r2SCAN run on Y₂FeIr₄P₃ (yttrium iron iridium phosphide) [P4̄m2] finished: cell length a = 4.032 Å, c-axis lattice parameter = 9.870 Å
HSE06 run on α-Rb₂Te finished: volume per atom = 47 Å³ per atom
LDA run on (001)-oriented Br₂I₄Rb₂Tc surface [C2/m], 18.9 Å thick film (remark: doubtful: a label or description may not fit the structure that was computed) finished: electron work function = 5.4 eV
PBEsol run on Pt₂SSe₃, neutral S-on-Pt antisite defect (next to 1 S and 5 Se) in a sheet, 24-atom supercell finished: electron affinity χ = 4.4 eV
HSE12s run on TaPt intermetallic [P4/nmm], (110) surface, 7.1 Å thick film (remark: doubtful) finished: density of states N(E) averaged over approximately EF ± 0.2 eV = 0.579 states/eV per atom
r²SCAN+rVV10 run on NbSe₆Te₂W₃ [P3m1] finished: density of states N(E) averaged over approximately EF ± 0.4 eV = 0.239 states/eV per atom
r2SCAN run on Ca6Ag16N [Im-3m], neutral Ag vacancy (12-fold site), 46-atom cell, from the pure elements finished: defect formation enthalpy ΔHf = 0.9 eV
HSE06 run on CsCl-type AlIr, Ir-site Au, site fraction 1/16 finished: density of states N(E) averaged over approximately EF ± 0.4 eV = 0.214 states/eV per atom
PET-OMat-S (machine-learned potential) run on La₅PSe₄ [I4/mmm], neutral La vacancy (next to 1 P and 5 Se), 30-atom supercell, elemental reference states finished: defect formation enthalpy ΔHf = 2.5 eV
HSEsol run on BaSr₂RhO₅ (barium strontium rhodium oxide) [Immm] finished: net magnetic moment μ = 0.1 μB per atom
r2SCAN run on Hf₂Zr₂NbN₅ (hafnium zirconium niobium nitride) [I4mm], N-site P (next to 4 Hf and 2 Zr), site fraction 1/25 finished: cell length a = 3.217 Å, c-axis lattice parameter = 22.94 Å, average nearest-neighbor distance at the 6-coordinate dopant site = 2.434 Å, ΔV/V (per-atom volumes) = 2.178 %
PBEsol run on Hf₃ZrGaSi (hafnium zirconium gallium silicide) [C2] finished: volume per atom = 19 Å³ per atom